Computed values

Calculations on an O atom (bonded to 1 In, 2 Ga and 1 Zn; 3.78 Å from the defect) at an O vacancy holding two H (charge +2; as one H on metal and a hydroxyl; the missing O was bonded to 3 Ga; nearest metals Ga at 1.6 Å, Ga at 2.1 Å, Ga at 2.7 Å, Ga at 2.9 Å and In at 3.4 Å) in InGaZnO4 (amorphous, quench rate = 3 K/ps) with r2SCAN meta-GGA (remark: such values missed their lab check; a learned potential made the glass; includes a lasting rearrangement of the glass) yield a C_Q(¹⁷O) of -2.90 MHz and a quadrupolar asymmetry parameter ηQ of 0.52.